DFT results

Cs2CaEuBi2 (space group P-4m2, no. 115), temperature: 300 K by r2SCAN+rVV10 -> phonon frequency below which 50% of the heat is carried for a grain size of 100 nm 26 cm^-1, phonon frequency below which 90% of the heat is carried for a grain size of 100 nm 69 cm^-1
BaSe (barium selenide) (space group Pm-3m, no. 221), temperature: 300 K by r2SCAN+rVV10 -> κ_lat 2.3 W m-1 K-1, isotopically pure lattice thermal conductivity 2.3 W m-1 K-1, lattice thermal conductivity at a grain size of 100 nm 1.8 W m-1 K-1, lattice component of thermal diffusivity 1.7 mm²/s, volumetric heat capacity at constant volume 1.32 MJ/(m³ K), heat-capacity-weighted anharmonic linewidth (% of frequency) 6.9
fayalite (ferrous orthosilicate), temperature: 600 K by r2SCAN+U -> median group velocity v_g of the heat carriers in the most thermally resistive direction 2.2 km s⁻¹, median lifetime of the phonons responsible for heat conduction along the hardest heat-flow direction 2.2 ps
β-silylpotassium by r2SCAN meta-GGA -> rms displacement of K along the a axis at 298 K 0.166 Å, u_rms(K) along b at 298 K 0.172 Å, u_rms,∥c(K, 298 K) 0.165 Å, rms displacement of Si along the a axis at 298 K 0.151 Å, u_rms(Si) along b at 298 K 0.167 Å, u_rms,∥c(Si, 298 K) 0.150 Å
TcH3C2O2Cl2 (space group P-1, no. 2) by r2SCAN+rVV10 -> d_NN(H–C) 1.09 Å, d_NN(C–O) 1.27 Å, d_NN(Tc–O) 2.03 Å, d_NN(Tc–Cl) 2.29 Å
LiZnN (space group F-43m), electrons by HSE06 + spin-orbit coupling -> Seebeck coefficient (1e+18 cm⁻³ doping, 600 K) -372 uV/K, Seebeck coefficient (1e+19 cm⁻³ doping, 600 K) -186 uV/K, Seebeck coefficient (1e+20 cm⁻³ doping, 600 K) -60 uV/K
antifluorite diiridium phosphide by r2SCAN meta-GGA -> vibrational free energy at 50 K 38 meV per atom, vibrational free energy at 100 K 34 meV per atom, vibrational free energy at 200 K 18 meV per atom, vibrational free energy at 298 K -9 meV per atom, vibrational free energy at 600 K -133 meV per atom, vibrational free energy at 1000 K -356 meV per atom
K2LiAlH6 (space group R-3m, no. 166) by r2SCAN meta-GGA -> atomic volume 12.1 Å³/atom
BaP3 (space group P2_1/c, no. 14), holes by HSE06 + spin-orbit coupling -> Seebeck coefficient (1e+18 cm⁻³ doping, 900 K) 757 uV/K, Seebeck coefficient (1e+19 cm⁻³ doping, 900 K) 559 uV/K, Seebeck coefficient (1e+20 cm⁻³ doping, 900 K) 360 uV/K, Seebeck coefficient (1e+21 cm⁻³ doping, 900 K) 163 uV/K
La3Si2O7Cl3 (space group P2_1, no. 4) by r2SCAN meta-GGA (remark: signs depend on the cell's orientation) -> optical-phonon contribution to the Pockels tensor element r41 -0.92 pm/V, optical-phonon contribution to the Pockels tensor element r22 -1.12 pm/V, optical-phonon contribution to the Pockels tensor element r32 -0.91 pm/V, optical-phonon contribution to the Pockels tensor element r43 -0.53 pm/V, optical-phonon contribution to the Pockels tensor element r63 -0.40 pm/V, optical-phonon contribution to the Pockels tensor element r52 -0.35 pm/V
MgP4 (space group P21/c) by r2SCAN + spin-orbit coupling (remark: The undoped crystal's own electrons and holes change the coefficient by 10 μV/K or more up to 10¹⁹ per cm³ at 900 K, and the second set's often at heavier doping and lower temperature too. Those values hang on the gap, and on giving electrons and holes the same relaxation time. r2SCAN usually makes a gap too narrow. HSE06 gives these bands a gap of 1.20 eV) -> 600 K intrinsic carrier concentration 3.4e+16 per cm³, 900 K intrinsic carrier concentration 9.4e+17 per cm³
ilmenite-type zinc metasilicate (space group R-3, no. 148), negative charge carriers (e⁻) by r2SCAN + spin-orbit coupling -> Seebeck coefficient (1e+18 cm⁻³ doping, 300 K) -364 uV/K, Seebeck coefficient (1e+19 cm⁻³ doping, 300 K) -178 uV/K, Seebeck coefficient (1e+20 cm⁻³ doping, 300 K) -52 uV/K
SrCaZnSb2 (space group Cmc2_1, no. 36), negative charge carriers (e⁻) by r2SCAN + spin-orbit coupling (remark: The undoped crystal's own electrons and holes change the coefficient by 10 μV/K or more up to 10¹⁹ per cm³ at 600 K and up to 10¹⁹ at 900 K, and the second set's often at heavier doping and lower temperature too. Those values hang on the gap, and on giving electrons and holes the same relaxation time. r2SCAN usually makes a gap too narrow. HSE06 gives these bands a gap of 0.42 eV) -> Seebeck coefficient (1e+18 cm⁻³ doping, 900 K) -59 uV/K, Seebeck coefficient (1e+19 cm⁻³ doping, 900 K) -191 uV/K, Seebeck coefficient (1e+20 cm⁻³ doping, 900 K) -152 uV/K
Hg3BeS4 (space group I-42m, no. 121) by r2SCAN meta-GGA (remark: signs depend on the cell's orientation) -> optical-phonon contribution to the Pockels tensor element r41 8.52 pm/V, optical-phonon contribution to the Pockels tensor element r63 8.41 pm/V
BaAl4O7 (space group C2/c, no. 15) by r2SCAN meta-GGA -> main Raman peak position 386 cm^-1, integrated intensity of the strongest Raman line as a percentage of the total 13, Raman efficiency of the strongest peak 7.4 ×10⁻⁹ per cm per sr, total Raman efficiency S_tot 58 ×10⁻⁹ per cm per sr, orientationally averaged clamped-ion permittivity 2.72
wurtz-stannite AgCd2GaSe4 by r2SCAN + spin-orbit coupling (remark: The undoped crystal's own electrons and holes change the coefficient by 10 μV/K or more up to 10¹⁸ per cm³ at 900 K, and the second set's often at heavier doping and lower temperature too. Those values hang on the gap, and on giving electrons and holes the same relaxation time. r2SCAN usually makes a gap too narrow. HSE06 gives these bands a gap of 1.46 eV) -> 600 K intrinsic carrier concentration 1.3e+15 per cm³, 900 K intrinsic carrier concentration 6.4e+16 per cm³